RPBE on r²SCAN geometries predicts that As solute atom at an Ru lattice site near the I1 SF on (0001) of Ru (ruthenium) (#194) (remark: not checked against measurements; the reference site may not be converged) has a segregation energy at the site closest to the fault plane (negative = bound) of -0.354 eV.
PBEsol on r²SCAN geometries gives Ga replacing Mo at the peak of the γ-surface path for a 1/2[11-1] displacement on (112) in Mo (molybdenum) (#229) (remark: not checked against measurements) a segregation energy at the site closest to the fault plane (negative = bound) of -0.632 eV.
PBEsol on r²SCAN geometries gives Co replacing Cu at the peak of the γ-surface path for a 1/2[1-10] displacement on (110) in Cu (copper) (#225) (remark: not checked against measurements) a segregation energy at the site closest to the fault plane (negative = bound) of 0.130 eV and an E_seg at the most stable site near the fault, negative for binding of 0.006 eV.
r²SCAN (VASP) gives C_Si at a single Shockley stacking fault (1SSF) of type (3,1) on (0001) in SiC (silicon carbide) (#186) (4H polytype, Zhdanov stacking sequence running towards the silicon face, in the 0 charge state) (remark: not checked against measurements) a segregation energy E_seg from a cubic site in the bulk to the site nearest the stacking-fault plane (negative values indicate attraction) of 0.017 eV and a segregation energy E_seg from the bulk cubic (k) site to the most favourable site near the fault (negative for binding) of -0.009 eV.
r²SCAN (VASP) predicts that Bi on Ge's site at the extrinsic stacking fault on (111) in Ge (Fd-3m) (charge +1) (remark: not checked against measurements) has a segregation energy at the site closest to the fault plane (negative = bound) of -0.013 eV and an E_seg at the most stable site near the fault, negative for binding of -0.073 eV.
PBEsol on r²SCAN geometries gives Be on Ir's site at the intrinsic stacking fault on (111) in Ir (Fm-3m) (remark: not checked against measurements) a segregation energy at the site closest to the fault plane (negative = bound) of -0.328 eV.
r²SCAN+rVV10 on rescaled rev-vdW-DF2 geometries predicts that the δ-Ni2Si(100) slab in which one Ni atom 0.7 Å below the Ni-terminated surface is replaced by F (shortest axis b, longest axis c, fluorine relaxes out of the lattice site) (remark: the same calculation in rev-vdW-DF2 missed its lab check on pure metals) has an energy of the impurity at this site relative to the same kind of site 3.8 Å deep (negative means more stable here) of -3.17 eV.
r²SCAN+rVV10 on rescaled rev-vdW-DF2 geometries predicts that substitutional Pt at the Co site 3.0 Å below the Co/Si-terminated CoSi(100) surface (remark: the same calculation in rev-vdW-DF2 missed its lab check on pure metals; the slab may have a lower magnetic state) has an energy of the impurity at this site relative to the same kind of site 4.3 Å deep (negative means more stable here) of -0.16 eV.
PBEsol on r²SCAN geometries predicts that As substituting for N at an extrinsic stacking fault (ESF) on (0001) in GaN (gallium nitride) (#186) (net charge 0 e) (remark: not checked against measurements) has a segregation energy at the site closest to the fault plane (negative = bound) of -0.070 eV and an E_seg at the most stable site near the fault, negative for binding of -0.082 eV.
HSE06 on r²SCAN geometries predicts that Co occupying an interstitial site at a (111) extrinsic fault in Si (silicon) (#227) (net charge +1 e) (remark: not checked against measurements) has a segregation energy at the most favorable site in or next to the fault (negative if bound) of -0.018 eV.
r2SCAN meta-GGA gives substitutional N on the As sublattice at an anti-phase boundary on (110) in AlAs (aluminum arsenide) (#216) (laterally displaced from the ideal structure, net charge 0 e (e > 0)) (remark: not checked against measurements; the reference site may not be converged) a segregation energy at the site closest to the fault plane (negative = bound) of 0.632 eV and an E_seg at the most stable site near the fault, negative for binding of -0.328 eV.
PBEsol on r²SCAN geometries gives Zr on Al's site at the prismatic stacking fault on (11-20) in AlN (P63mc) (with a shift of 1/2[1-101], charge +1) (remark: not checked against measurements) a segregation energy at the site closest to the fault plane (negative = bound) of -0.166 eV.